Calculated properties

LAK on r2SCAN geometries gives an H atom (no metal; nearest O at 2.22 and 2.25 Å; H at 0.771 Å) at an O vacancy holding two H (charge +1; as H2; the missing O was bonded to 3 Ga; nearest metals Ga at 1.9 Å, Ga at 2.4 Å, Ga at 2.8 Å, Ga at 3.0 Å and Ga at 3.2 Å) in amorphous 1:4:1 indium-gallium-zinc oxide (remark: not checked against measurements; a learned potential made the glass; this form is never the stable one in HSE06) an isotropic ¹H hyperfine coupling of 268 MHz, a principal ¹H hyperfine value (smallest in size) of 267 MHz, a principal ¹H hyperfine value (middle in size) of 268 MHz and a principal ¹H hyperfine value (largest in size) of 270 MHz.

r2SCAN on r2SCAN+rVV10 geometries predicts that the adsorbed product of the step O-SiCl3* + NH3 → O-SiCl2(NH2)* + HCl (earlier: SiCl4 binds at O-H and loses Cl as HCl) on α-cristobalite SiO2(101) with 4.9 single silanols per nm² (coverage 0.61 per nm²) (remark: the product may have lower forms) has a shift of the vacuum level by the adsorbate (relative to the adsorbate-free surface) of -0.18 eV.

r2SCAN ΔSCF on r2SCAN+rVV10 geometries predicts that an O atom (bonded to Ru, and to N of the surface) of intact adsorbed RuO4 on amorphous Si3N4 surface with 4.3 NH2 and 4.3 NH groups per nm² (coverage 0.86 per nm²) (remark: its lab check passed, but had no case like this; one small patch, and a learned potential made the glass; the surface is metastable, as it has a lower form; a bond of the surface opens; less sure, as electrons probably drifted into a level that the hole pulls down) has a core-level O 1s binding energy (from the vacuum level of the adsorbate-free surface, calibrated to one measured line) of 536.14 eV.

DD-PBE0 on HSE06 geometries gives the V_Ga–O_N pair in Ga1 N1 (charge -1, spin 1/2, about C1 symmetry, nucleus: Ga with 4 N at 1.95 to 1.96 Å, 3.49 Å from the atom with the most spin) a quadrupole coupling eQVzz/h of ⁶⁹Ga of 2.21 MHz and a net spin on the atom (in its Voronoi cell) of -0.001 electrons.

ωB97M-V//ωB97X-D3(BJ) predicts that Ge(CF3)⁻(g) → Ge⁻(g) + CF3(g) (remark: not checked against measurements) has a dissociation energy at 0 K of 3.16 eV.

DFT-r2SCAN gives m-Hf0.5Zr0.5O2 (P21/c) (clamped to the polar phase's (001) plane at -1% biaxial strain, in its own lowest orientation, one quasi-random Hf16Zr16O64 cell) (remark: not checked against measurements) an energy relative to the polar Pca21 film of -46.6 meV per formula unit.

ωB97M-V//r2SCAN+rVV10 predicts that the reaction Zn(HCOO)* + Cl* → Zn vacancy + ZnCl(HCOO)(g) at a top Zn atom (originally bonded to 4 Cl) on delta-ZnCl2 (100) (1.82 nm² cell) (remark: not checked against measurements) has a desorption energy of the etch product of 2.80 eV.

RPBE + dilute-defect thermodynamics gives the point defect V_Y in Al3 Y1 in P63/mmc, hexagonal (remark: the same calculation in r2SCAN missed its lab check on diffusion in compounds) an effective (Arrhenius) formation energy at 300 °C (stoichiometric crystal) of 1.61 eV, an effective (Arrhenius) formation energy at 300 °C (0.2 at.% excess Al) of 0.53 eV and an effective (Arrhenius) formation energy at 300 °C (0.2 at.% excess Y) of 3.56 eV.

DFT-r2SCAN predicts that an In atom (with a share of the trapped electrons; neighbours O at 2.12, 2.13, 2.27, 2.48 and 2.52 Å; nearest metal In at 2.98 Å; 3.8 Å from the defect) at interstitial H (charge -1; as a hydroxyl; nearest metals In at 2.6 Å, In at 2.8 Å, In at 2.8 Å, In at 2.9 Å and Ga at 3.0 Å) in amorphous InGaO_x (In/Ga = 3/1) (remark: not checked against measurements; a learned potential made the glass; the structure isn't a minimum in HSE06; it may ionize in a larger cell; metals trap two of the electrons, and in HSE06 such forms are almost never as stable as charge +1; includes a lasting rearrangement of the glass; without the cell's charged background, about 0.2 eV higher per unit of positive charge; with the core hole its sign may differ) has an initial-state In 1s binding-energy shift (relative to its element's mean in the defect-free film) of 0.45 eV and an initial-state In 1s binding-energy shift (relative to the same atom without the defect) of 0.39 eV.

RPBE//rev-vdW-DF2 gives the reaction Mo(C6H6)(CO)3* → Mo(cyclo[CCHCHCHCHCH])(CO)3* + H* on Mo(110) (remark: it probably has a faster way to split) an activation barrier from the adsorbed reactant of 1.18 eV and an energy of the transition state relative to the gas-phase reactant of -1.49 eV.

DFT-PBEsol predicts that randomly distributed Al vacancies in Al3 Pd2 in P-3m1, trigonal (6.0 per 100 lattice sites, or 10% of the Al sites) has a typical distance from Pd to the nearest Pd of 2.87 Å, a typical distance from Pd to the nearest Al of 2.51 Å and a typical distance from Al to the nearest Al of 2.83 Å.

r2SCAN + a Boltzmann size-effect model gives Al1 Zr2 in I4/mcm, tetragonal ((111) top surface, current along [10-1], single crystal with fully diffuse surfaces) (remark: not checked against measurements; its bulk resistivity comes from a calculation that missed its lab check) a square-wire resistivity at 295 K (5 nm wide) of 73.6 μΩ cm, a square-wire resistivity at 295 K (10 nm wide) of 58.1 μΩ cm and a square-wire resistivity at 295 K (20 nm wide) of 50.9 μΩ cm.

r2SCAN+rVV10 gives a free-standing (101) film of 8 cation layers cut from polar orthorhombic (Pca21) ZrO2 (polar axis c, at -3% biaxial strain, bare, faces named by its polarization as cut) (remark: not checked against measurements; the film left that phase as it relaxed, and what it became depends on the search) an excess stress per face along the cell's 4.91 Å edge (positive if tensile) of -1.06 N/m, an excess stress per face perpendicular to the cell's 4.91 Å edge (positive if tensile) of 17.06 N/m and a magnitude of the shear excess stress per face along the cell's 4.91 Å edge of 0.03 N/m.

r2SCAN on HSE06 geometries predicts that O on C's site in C in Fd-3m (charge -1, spin 1/2, about Cs symmetry, nucleus: C with 4 C at 1.53 to 1.55 Å, 2.34 Å from the atom with the most spin) has a net spin on the atom (in its Voronoi cell) of 0.020 electrons.

PBEsol on r2SCAN+rVV10 geometries predicts that an unsupported (111) nanosheet comprising 5 cationic layers of orthorhombic Pca21-HfO2 (polar axis c, with 3 H2O taken up on each face and 1 × (H⁺ taken off on the positive face and H⁺ added on the negative face) per 45 Å² cell) (remark: not checked against measurements) has a surface energy (mean of both faces, relative to the crystal and free H2O at 0 K) of -0.08 J/m², an energy relative to the bulk monoclinic (P21/c) phase and free H2O at 0 K of 38.5 meV per cation, an energy of the crystal that it was cut from relative to the bulk monoclinic (P21/c) phase of 60.0 meV per cation and an energy change from the bare film (per cell, taking up H2O, negative if favorable) of -8.403 eV.

DD-r2SCAN gives the point defect Te_O in beta-Ga2O3 (on the O site with 3 Ga neighbours at a mean 1.91 Å, net spin 1 μB at charge +1 and 0 μB at charge 0) (remark: one charge is never the lowest (negative U); the host also self-traps holes; such barriers missed their lab check, and real ones can be far lower) a Marcus capture barrier (hole capture at charge 0) of 0.68 eV.